Computed values

[r2SCAN] TiZrS4 in P2/c, #13: lowest optical phonon frequency at Γ (imaginary shown as negative) = -27.21 cm^-1
[SevenNet-l3i5 (machine-learned potential)] ZrN in P6_3/mmc, #194: lowest optical phonon frequency at Γ (imaginary shown as negative) = 169.6 cm^-1
[rev-vdW-DF2] CdCl2-type NiCl2 in R-3m: lowest optical phonon frequency at Γ (imaginary shown as negative) = 167.9 cm^-1
[PBEsol] SrAgSF in P4/nmm, -3.6% uniaxial strain along [001], other dimensions held: lowest optical phonon frequency at Γ (imaginary shown as negative) = 49.79 cm^-1
[MACE-MPA-0 (machine-learned potential)] PtSr2SeO6 in I4/m, #87: lowest optical phonon frequency at Γ (imaginary shown as negative) = -177.7 cm^-1
[MACE-MPA-0+D3(BJ) (machine-learned potential)] Bi2Sb2SeTe5 in R3m, #160: lowest optical phonon frequency at Γ (imaginary shown as negative) = 22.49 cm^-1
[PET-OMAD-S (machine-learned potential)] Si2GeSn in P3m1, #156, uniaxial strain ∥ [1-100]: -2.25%, transverse dimensions constant: lowest optical phonon frequency at Γ (imaginary shown as negative) = 45.23 cm^-1
[rev-vdW-DF2] hexagonal-diamond Ge: lowest optical phonon frequency at Γ (imaginary shown as negative) = 45.92 cm^-1
[PET-OMat-S (machine-learned potential)] Ir4GeSi3 in R3: lowest optical phonon frequency at Γ (imaginary shown as negative) = 95.63 cm^-1
[PET-MAD-S 1.6 (machine-learned potential)] InSc2YN4 in I-4m2, #119: lowest optical phonon frequency at Γ (imaginary shown as negative) = 148.9 cm^-1
[PET-MAD-S 1.6 (machine-learned potential)] Li2YTe2F in Cmmm: lowest optical phonon frequency at Γ (imaginary shown as negative) = -110.1 cm^-1
[PET-OMat-S (machine-learned potential)] TaCuAgPt in Pmmm, #47: lowest optical phonon frequency at Γ (imaginary shown as negative) = -73.91 cm^-1
[rigid-ion Morse (force field)] Ruddlesden-Popper TiSr2O4 in I4/mmm, #139, biaxially strained by +0.75% in the (100) plane: lowest optical phonon frequency at Γ (imaginary shown as negative) = 106.9 cm^-1
[AM05] TaLi2SbO6 in R-3, #148: lowest optical phonon frequency at Γ (imaginary shown as negative) = 99.57 cm^-1
[PBE] Mg3Sb2P4 in P-43m, #215: lowest optical phonon frequency at Γ (imaginary shown as negative) = 86.44 cm^-1
[LDA] AlInN2 in P3m1, #156, ε_[0001] = +2%, uniaxial: lowest optical phonon frequency at Γ (imaginary shown as negative) = 146.3 cm^-1